Simulation summary

Crystal  Symmetry  Method  G [GPa]  Young's modulus [GPa]
Zr₉O₂N₄  P-3c1  DFT (r2SCAN)  119  297
Fe2MnSn  P4/mmm  DFT (r2SCAN)  43  111
Rb2CdO2  C2/c  DFT (r2SCAN)  12  34
zinc blende scandium phosphide  -  r2SCAN+rVV10  11  30